Simulation summary

Calculations on SnO2 (P42/mnm) with a substitutional fluorine concentration of 1.1×10²¹ cm⁻³ (2.08% of the oxygen positions) (neutral dopants on a regular lattice, r2SCAN cell of the dopant-free crystal, SOC off) with HSE06 on r2SCAN geometries (remark: this method missed its lab check) yield a height of the Fermi level above the valence band top of 3.999 eV, an absorption-edge blueshift of 1.364 eV, a conduction-electron optical mass m_opt of 0.382 m0 and a ħω_p of 2.04 eV.